amorphous InGaZnO4 (cooled at 270 K/ps), H atom (of a hydroxyl; nearest O at 0.972 and 2.10 Å; its O has Zn at 2.04 Å (which has 5 O), In at 2.22 Å (6 O)) at interstitial H (charge +1; as a hydroxyl; nearest metals Zn at 2.5 Å, Ga at 2.6 Å, In at 2.6 Å, Zn at 2.9 Å and In at 3.1 Å)
functional: HSE06 on r²SCAN geometries
remark: such values missed their lab check, which had only other elements; a learned potential made the glass
²H quadrupole coupling constant C_Q: 0.281 MHz
electric field gradient asymmetry parameter: 0.04